First-principles data

HfCo2P2 (P-3m1), (10-11) surface, 13.9 Å film
functional: HSE06
vacuum work function: 4.51 eV

In2MgSc3, (10-10)-oriented film, around 9 Å thick, {211} surface in the parent cubic setting, substitutional Pb on the outermost In sites
functional: LDA
vacuum work function: 3.27 eV

HfIn2 (I41/amd), (001) surface, 6.7 Å film
functional: HSE06
vacuum work function: 3.98 eV

CaYPt2 (P4/mmm), (110) surface, 4.9 Å film
functional: r²SCAN
vacuum work function: 2.87 eV

Pd3Te2 (1 1 0) (Cmcm, no. 63), 11.1 Å thick
functional: LDA
vacuum work function: 4.89 eV

AgAuIn (1 1 0) (I4mm, no. 107), 10.1 Å thick
functional: r2SCAN+SOC
vacuum work function: 4.48 eV

B2RuTi2 (1 0 0) (P4/mbm, no. 127), 11.6 Å thick
functional: LDA
vacuum work function: 4.07 eV

CoMo2Ni (1 0 0) (I4/mmm, no. 139), 5.5 Å thick
functional: PBEsol
vacuum work function: 4.39 eV

Cl6Cs2MnTl (1 1 0) (Fm-3m, no. 225), 14.9 Å thick
functional: r²SCAN
vacuum work function: 5.62 eV

FSeTe (P-1, no. 2), nanosheet, 2-layer-thick film
functional: rVV10
remark: doubtful
vacuum work function: 5.59 eV

Co2Fe4Mn3Ni (1 1 0) (Pmmm, no. 47), 8.0 Å thick
functional: PBEsol
remark: doubtful
vacuum work function: 5.11 eV

Nb5Ta2 (1 1 0) (I4/mmm, no. 139), 11.6 Å thick
functional: PBEsol
vacuum work function: 4.69 eV

AgAlAuY (1 1 0) (F-43m, no. 216), 7.1 Å thick
functional: PBEsol
vacuum work function: 3.75 eV

NbWO4 (I41md), (110) surface, 4.9 Å film
functional: r2SCAN+rVV10
vacuum work function: 4.90 eV

Fe4Ge (1 1 0) (I4/m, no. 87), 13.1 Å thick
functional: HSE12s
remark: doubtful
vacuum work function: 3.76 eV

CuInSc (11-20) (P63/mmc, no. 194), 6.7 Å thick
functional: r2SCAN+SOC
vacuum work function: 4.30 eV